When MoO2Cl2 adsorbed on a full inhibitor layer of 1,2-ethanedithiol (bound by ethanedithiol + NH2* → C2H5S2* + NH3; 3.4 per nm²) on amorphous Si3N4 with 4.3 NH2 and 4.3 NH per 100 Å² of surface (supercell area of 1.16 nm²) is calculated with ωB97M-V//r²SCAN+rVV10 (remark: not checked against measurements; one patch of a glass that a learned potential made; the reference layer relaxed to a lower form; the slab has a lower form), the molecular adsorption energy (negative if bound) is -0.75 eV.
When MoOCl4 adsorbed on dried amorphous SiO2, with strained, exposed Si and 1.4 free OH per nm² (1.45 nm² cell) is calculated with rev-vdW-DF2//r²SCAN+rVV10 (remark: not checked against measurements; one patch of a glass that a learned potential made; the slab has a lower form), the molecular adsorption energy (negative if bound) is -0.71 eV.
We ran optB88-vdW//r²SCAN+rVV10 on tetrakis(dimethylamido)molybdenum adsorbed on a full inhibitor layer of acetic acid (bound by AcOH → C2H3O2* + ½ H2; 5.6 per nm²) on clean TiN(100) (supercell area of 1.78 nm²) (remark: not checked against measurements; its electronic state is in doubt) and found that its molecular adsorption energy (negative if bound) is -0.73 eV.
When tricarbonyl(trimethylenemethane)ruthenium adsorbed on a full inhibitor layer of acetic acid (bound by AcOH + OH* → C2H3O2* + H2O; 5.4 per nm²), less one molecule per cell, on amorphous Al2O3 with 7.2 OH per nm² (1.11 nm² cell) is calculated with rev-vdW-DF2//r²SCAN+rVV10 (remark: not checked against measurements; one patch of a glass that a learned potential made; the reference layer relaxed to a lower form; the slab has a lower form), the molecular adsorption energy (negative if bound) is -0.48 eV.
We ran rev-vdW-DF2//r²SCAN+rVV10 on bis(cyclopentadienyl)dihydridomolybdenum adsorbed on a full inhibitor layer of acetylacetone (enol) (bound by Hacac → C5H7O2* + ½ H2; 3.3 per nm²), less one molecule per cell, on bare Mo(110) surface (supercell area of 1.54 nm²) (remark: not checked against measurements) and found that its molecular adsorption energy (negative if bound) is -0.69 eV.
When bis(ethylcyclopentadienyl)ruthenium adsorbed on a full inhibitor layer of butanethiol (bound by BuSH + OH* → C4H9S* + H2O; 3.0 per nm²) on m-ZrO2(-111) hydroxylated with 4.5 bridging OH nm⁻² (supercell area of 1.33 nm²) is calculated with optB88-vdW//r²SCAN+rVV10 (remark: not checked against measurements), the molecular adsorption energy (negative if bound) is -1.11 eV.
We ran ωB97M-V//r²SCAN+rVV10 on tetrakis(dimethylamido)hafnium adsorbed on AlN(0001) surface terminated by NH2 on three quarters of the top Al and by NH3 on the remaining quarter (supercell area of 1.00 nm²) (remark: not checked against measurements; the polar slab has an unscreened field) and found that its molecular adsorption energy (negative if bound) is -0.89 eV.
We ran r²SCAN+rVV10 on HfCl4 adsorbed on a full inhibitor layer of aniline (bound by aniline → C6H6N* + ½ H2; 1.9 per nm²) on bare Ru(0001) (1.57 nm² cell) (remark: not checked against measurements) and found that its molecular adsorption energy (negative if bound) is -3.33 eV.
We ran ωB97M-V//r²SCAN+rVV10 on butanal adsorbed on amorphous MoO3 with 4.1 OH/nm² (model of the native oxide on Mo) (supercell area of 1.46 nm²) (remark: not checked against measurements; one patch of a glass that a learned potential made) and found that its molecular adsorption energy (negative if bound) is -0.99 eV.
When H2 adsorbed on a full inhibitor layer of acetylacetone (enol) (bound by Hacac + OH* → C5H7O2* + H2O; 3.3 per nm²) on a-HfO2 (6.7 OH/nm²) (supercell area of 1.19 nm²) is calculated with r²SCAN+rVV10 (remark: this method missed its lab check on layers' densities and losses; one patch of a glass that a learned potential made), the molecular adsorption energy (negative if bound) is -0.15 eV.
When HfCl4 adsorbed on a full inhibitor layer of (dimethylamino)trimethylsilane (bound by SiMe3(NMe2) + H* → SiC3H9* + C2H7N; 2.8 per nm²), less one molecule per cell, on Cu2O(100) with 5.6 bridging OH/nm² (model of native copper oxide) (supercell area of 1.43 nm²) is calculated with optB88-vdW//r²SCAN+rVV10 (remark: not checked against measurements; includes a rearrangement of the surface), the molecular adsorption energy (negative if bound) is -1.58 eV.
We ran rev-vdW-DF2//r²SCAN+rVV10 on HfCl4 adsorbed on a full inhibitor layer of diethyl sulfide (bound by Et2S → C4H9S* + ½ H2; 2.7 per nm²) on bare Cu(111) surface (supercell area of 1.48 nm²) (remark: not checked against measurements; the inhibitors move aside, over an unknown barrier) and found that its molecular adsorption energy (negative if bound) is -0.70 eV.
We ran RPBE//r²SCAN+rVV10 on pyrrole adsorbed on bare W(110) surface (supercell area of 1.13 nm²) (remark: not checked against measurements) and found that its molecular adsorption energy (negative if bound) is -1.01 eV.
When pyridine adsorbed on amorphous-like RuO2 layer on Ru(0001) with 3.8 surface OH per nm² (modelling Ru's native oxide) (supercell area of 1.57 nm²) is calculated with optB88-vdW//r²SCAN+rVV10 (remark: not checked against measurements; includes a rearrangement of the surface; its electronic state is in doubt; one patch of a glass that a learned potential made), the molecular adsorption energy (negative if bound) is -1.50 eV.
We ran RPBE//r²SCAN+rVV10 on bis(2,4-dimethylpentadienyl)ruthenium adsorbed on bare cubic TaN(100), distorted (supercell area of 1.54 nm²) (remark: not checked against measurements; includes a rearrangement of the surface; its electronic state is in doubt; the adsorbed molecule has a nearly broken bond; the ideal slab's distortion is peculiar to this cell) and found that its molecular adsorption energy (negative if bound) is -1.21 eV.